First-principles data

Ag5YSe4 (Immm, no. 71) by DFT-r2SCAN => a-axis hole mass mh,a 0.084 m_0, b-axis hole effective mass 1.1 m_0, m*h,∥c 2.1 m_0
ULa2Ca3P6 (C2/m, no. 12) by r2SCAN+rVV10 => mh* (5° from a*) 0.81 m_0, b-axis hole effective mass 1.3 m_0, effective mass of holes at 5° to the c-axis 1.6 m_0
NaCaCrCl6 (P-31c) by r2SCAN+U+rVV10 => mh* (ab plane) 8.8 m_0, m*h,∥c 4.4 m_0
C14H16CoN6O4S2 (P-1, no. 2) by r2SCAN+rVV10 => hole effective mass along a direction 17° from [101] 39 m_0
Mo4Sr5Ba7N16 (P21, no. 4) by DFT-r2SCAN => mh* (6° from a*) 4.5 m_0, effective mass of holes at 6° to the c-axis 9.2 m_0, b-axis hole effective mass 13 m_0
K3CaP2O8 (C2/m, no. 12) by DFT-r2SCAN => hole effective mass along a direction 23° from [101] 4.1 m_0, b-axis hole effective mass 8.0 m_0, hole effective mass along a direction 6° from [10−1] 10 m_0
NH4CdCl3 (Pnma, no. 62) by r2SCAN+rVV10 => a-axis hole mass mh,a 3.0 m_0, b-axis hole effective mass 4.2 m_0, m*h,∥c 6.6 m_0
Fe3Cd2O8 (C2, no. 5) by r2SCAN+U => b-axis hole effective mass 2.9 m_0, hole mass 7° off the a-axis 6.7 m_0, mh* (7° from c*) 12 m_0
Al2SbTe4 (P4/nnc, no. 126) by r2SCAN+rVV10 => mh* (ab plane) 0.54 m_0, m*h,∥c 1.9 m_0
NpTl3Sb3S8 (R-3m, no. 166) by r2SCAN+rVV10 => mh* (ab plane) 0.40 m_0, m*h,∥c 0.46 m_0
Cs6AuI2Br3 (C2/m) by r2SCAN+rVV10 => b-axis hole effective mass 2.9 m_0, m*h,∥c 39 m_0
dittmarite-type KMgPO4·H2O by DFT-r2SCAN => m*h,∥c 14 m_0, a-axis hole mass mh,a 19 m_0, b-axis hole effective mass 25 m_0
C6H5Cu2N5 (P21/c, no. 14) by r2SCAN+rVV10 => hole effective mass along a direction 4° from [101] 2.0 m_0, hole effective mass along a direction 7° from [10−1] 7.2 m_0, b-axis hole effective mass 8.3 m_0
CrBeCs2S4 (Fddd, no. 70) by r2SCAN+rVV10 => a-axis hole mass mh,a 2.9 m_0, m*h,∥c 32 m_0
GeSi2As3 (C2/m, no. 12) by r2SCAN+rVV10 => a-axis hole mass mh,a 0.26 m_0, b-axis hole effective mass 0.62 m_0, hole effective mass perpendicular to the ab plane 7.5 m_0
C18H32O22Y2 (P-1, no. 2) by r2SCAN+rVV10 => b-axis hole effective mass 3.2 m_0
C10H17NO3 (P21, no. 4) by r2SCAN+rVV10 => a-axis hole mass mh,a 3.5 m_0, b-axis hole effective mass 37 m_0
ThNd2PN5 (I4/mcm, no. 140) by DFT-r2SCAN => mh* (ab plane) 0.69 m_0, m*h,∥c 0.95 m_0
CsLiTiSe3 (Cmcm) by r2SCAN+rVV10 => m*h,∥c 0.44 m_0, b-axis hole effective mass 0.72 m_0, a-axis hole mass mh,a 10 m_0
DyK3Si2O7 (P63/mcm, no. 193) by DFT-r2SCAN => mh* (ab plane) 1.6 m_0, m*h,∥c 10 m_0
In2K2Sb2O (C2/m, no. 12) by r2SCAN+rVV10 => b-axis hole effective mass 0.16 m_0, effective mass of holes at 7° to the c-axis 1.9 m_0, mh* (7° from a*) 9.1 m_0
Cs2ScF5 (P4/mmm) by DFT-r2SCAN => mh* (ab plane) 27 m_0, m*h,∥c 9.7 m_0
RuSc2Na3O6 (C2/m, no. 12) by DFT-r2SCAN => hole mass 6° off the a-axis 2.9 m_0, b-axis hole effective mass 4.1 m_0, mh* (6° from c*) 9.2 m_0
C11H9BrO4 (P21, no. 4) by r2SCAN+rVV10 => a-axis hole mass mh,a 2.9 m_0, b-axis hole effective mass 18 m_0